First-principles data

amorphous In-Ga mixed oxide with a molar In-to-Ga ratio of 1:5, Ga atom (neighbours O at 1.81, 1.82, 1.89 and 1.93 Å; nearest metal Ga at 2.79 Å; 2.06 Å from the defect) at an O vacancy (charge +2; the missing O was bonded to 3 Ga; nearest metals Ga at 1.7 Å, Ga at 2.1 Å, Ga at 2.2 Å, Ga at 2.5 Å and Ga at 3.3 Å) by LAK on r2SCAN geometries (remark: such values missed their lab check; a learned potential made the glass) => ⁷¹Ga quadrupole coupling constant (C_Q) 24.6 MHz, η (EFG) 0.82
Al(CH$_3$) on Al-precovered (17.2 nm⁻²), Al-terminated Al$_3$Ta(110), 1.4 nm² cell by r2SCAN+rVV10//rev-vdW-DF2 (remark: the same calculation in rev-vdW-DF2 missed its lab check on clean surfaces) => reaction energy of formation from solid aluminum, gaseous CH$_4$ and gaseous H$_2$ 0.45 eV, adsorption energy difference from the bare surface (positive if weaker) -0.23 eV
bare TiN(100), Cl atom (bonded to Ti of the surface) of reacted PCl3 (split into Cl2P (on Ti) and Cl (on Ti)), coverage 0.86 per nm² by PBEsol ΔSCF on r2SCAN+rVV10 geometries (remark: not checked against measurements; other products may be lower) => BE(Cl 2p3/2) + Φ(adsorbate-free surface) − BE(Cl 2p3/2, Cl bonded to P in PCl$_3$ gas) -5.48 eV
one adsorbed Al atom on an Pd(100) substrate by DFT-PBEsol => d$_{min}$(adatom–Pd) at the lowest-energy adsorption site 2.37 Å, adatom height at the lowest-energy site, relative to the outermost atom of the clean surface 1.26 Å, Bader partial charge at the energetically preferred site 1.54 e, Hirshfeld spin moment (absolute value) of the adsorbed atom at its global-minimum adsorption site 0.00 μB
β-Si$_3$N$_4$(0001) with 6.0 NH$_2$/nm² and 6.0 NH/nm², band of the rock of CH2 bonded to two C (the higher in wavenumber of 2 such; one mode per cell) at the reacting site after the step Ru(chd)(CO)3 → Ru(chd)(CO)2* + CO (chd = 1,3-cyclohexadiene), 1.5 nm² cell by rev-vdW-DF2 (remark: not checked against measurements; the product may have lower forms) => infrared intensity per cell for polarization perpendicular to the surface 0.0 km/mol
intact Al–Sn bond near the interface of amorphous Al$_2$O$_3$ on a SnO(001) substrate, 0.7 Å into the SnO from interface 1, total charge 0, reaction: Al-Sn + HCl → Al-Cl + H-Sn by HISS + transition-state theory with a kT/h prefactor (remark: one path at one site in one model; not checked against measurements) => log10 of the forward rate constant (s⁻¹) from the ZPE-corrected barrier at 125 °C -2.0, log10 of the forward rate constant (s⁻¹) from the ZPE-corrected barrier at 400 °C 4.3, log10 of the ZPE-corrected reverse rate constant in s⁻¹ at 125 °C 3.4, log10 of the ZPE-corrected reverse rate constant in s⁻¹ at 400 °C 7.5
amorphous SiO2 with 4.1 OH per nm², band of the bend of CH bonded to two C and Ru (mixed with the C-C stretch of CH bonded to two C and Ru; the highest in wavenumber of 4 such; 2 modes per cell) at the reacting site before the step O-H* + O-Ru(C5H5)* → (O)2Ru* + CpH (earlier: RuCp2 binds at O-H and loses Cp as CpH), 1.5 nm² cell by DFT-PBEsol (remark: not checked against measurements; one small patch, and a learned potential made the glass; rough, from few k-points) => infrared band strength per cell, summed over the two in-plane axes 1.2 km/mol
HfO2 (Pca21), Ti on Hf's site next to interstitial O, charge +1, spin 1/2, about C1 symmetry, nucleus: O with 1 O at 1.31 Å, 1 Ti at 2.05 Å and 1 Hf at 2.25 Å, part of the defect, 1.31 Å from the atom with the most spin by DFT-HSE06 (remark: this charge is never the stable one; the electron may be partly the host's own) => smallest-magnitude principal value of the ¹⁷O hyperfine tensor 31.7 MHz, ¹⁷O principal hyperfine coupling constant (middle by magnitude) 37.4 MHz, ¹⁷O A-tensor eigenvalue of largest magnitude -174 MHz, core-polarization contribution to the ¹⁷O isotropic hyperfine coupling constant 57.4 MHz